When Mg5Hg3S4Se4 (space group R3m) is calculated with PET-OMat-S (machine-learned potential) (remark: without LO-TO splitting), the highest zone-center phonon is 355 cm⁻¹. We ran GGA-PBE on perovskite KNiF3 (space group Pm-3m) (remark: doubtful; without LO-TO splitting) and found that its highest zone-center phonon is 416 cm⁻¹. As measured, it has a highest zone-centre phonon of 458 cm⁻¹ (cubic perovskite, highest of three infrared-active f1u modes, infrared absorption). We ran GGA-PBE on anti-NiAs-type NbN (+3% uniaxial deformation along [0001], cell otherwise fixed) (remark: without LO-TO splitting) and found that its highest zone-center phonon is 594 cm⁻¹. We ran GFN1-xTB (tight binding) on Al5GaP6 (space group #157) (under biaxial strain of -1.6% in the (0001) plane) (remark: without LO-TO splitting) and found that its highest zone-center phonon is 406 cm⁻¹.